Ir3Ga in Cmmm
functional: PBEsol
near-Fermi-level density of states (DOS, window half-width ≈ 0.2 eV): 0.723 states/eV per atom
mean Fermi velocity ⟨v_F⟩: 4.893 10⁵ m/s
Drude ħω_p (rms average over x, y and z): 6.679 eV
product of resistivity and electron mean free path, averaged over directions: 7.322 10⁻¹⁶ Ω m²

CsKAl2Pb2 in P4mm
functional: PBEsol
remark: without LO-TO splitting
highest phonon wavenumber at q = 0 (without LO–TO splitting): 245 1/cm

Hg2SiS4 in I-42m
functional: r²SCAN
volume per atom: 24.8 Å3/atom

Li2CdSnTeSe3 in Cm
functional: HSE06
avg. distance from Te to its 4 NNs: 2.756 Å
avg. distance from Se to its 4 NNs: 2.582 Å

WZrS2Se2 in P3m1
functional: r2SCAN+D3(BJ)
minimum optical phonon frequency ω_min at the Γ point (imaginary modes negative): 21.51 1/cm

Na2BrCl in Cmmm
functional: PBEsol
minimum optical phonon frequency ω_min at the Γ point (imaginary modes negative): 17.54 1/cm
direction-averaged optical dielectric constant: 2.181
static refractive index n(0) averaged over directions: 1.477

Al4Sn2TeS in I-4
functional: PET-MAD-S 1.6 (machine-learned potential)
VRH shear modulus G: 26.72 GPa
polycrystalline Young's modulus (Hill): 67.58 GPa
single-crystal elastic constant C11: 69.15 GPa
single-crystal elastic constant C12: 37.10 GPa
single-crystal elastic constant C13: 35.42 GPa
single-crystal elastic constant C33: 76.23 GPa

Mg3GaN3 in P4/mmm
functional: HISS
minimum optical phonon frequency ω_min at the Γ point (imaginary modes negative): 137.9 1/cm